First-principles data

[r2SCAN+SOC] TaNbMoP3 (Cm), neutral missing phosphorus atom (next to 2 Mo, 1 Nb and 3 Ta), 36-atom cell: average DOS within approximately ±0.4 eV of the Fermi level = 0.422 states/eV per atom
[r²SCAN] MoPt5, (010) surface slab, about 12 Å thick: work function Φ = 5.21 eV
[LDA] NbTe4 (P4/mcc), (100) surface plane, 19.5 Å film (remark: doubtful: it includes the strain energy of another functional's geometry): surface energy per unit area = 0.27 J m⁻²
[r²SCAN] Y2Pd6PS7 (R3), far pair (remark: doubtful): binding energy E_b of the defect pair (negative for attraction) = 0.007 eV
[LDA] Li2MgTiO4 (I-4m2), neutral lithium interstitial, 40-atom cell, from the pure elements (remark: doubtful: it includes the strain energy of another functional's geometry): ΔE_f = -0.07 eV
[PBEsol] LaZnAl (Pnma), neutral aluminum antisite on the zinc site, 24-atom cell: average DOS within approximately ±0.4 eV of the Fermi level = 0.615 states/eV per atom
[r²SCAN] ZrTaO4 (P-1), substitutional titanium on the zirconium site, 1 in 6 (remark: doubtful): average DOS within approximately ±0.4 eV of the Fermi level = 0.367 states/eV per atom, total spin moment m_s of the cell = 0.630 Bohr magnetons, maximum local spin moment = 0.918 Bohr magnetons
[MN15-L] antiperovskite Ni3ZnC: average DOS within approximately ±0.4 eV of the Fermi level = 0.665 states/eV per atom